1. InGaZnO₄ (amorphous), O atom (bonded to 1 In and 2 Ga; 3.03 Å from the defect) at an O vacancy holding one H (charge -1; as H on metal; the missing O was bonded to 3 In and 1 Ga; nearest metals In at 1.6 Å, In at 1.8 Å, In at 2.2 Å, Zn at 3.5 Å and Ga at 3.6 Å): HSE06 on r2SCAN geometries (remark: such values missed their lab check; a learned potential made the glass; metals trap two of the electrons, and in HSE06 such forms are almost never as stable as charge +1) ¹⁷O QCC (C_Q) 6.29 MHz